First-principles data

With DFT-PBEsol, we obtain for GeSi3C4 in P3m1 (+1.5% uniaxial strain along [0001]) a volume per atom of 10.8 Å^3/atom.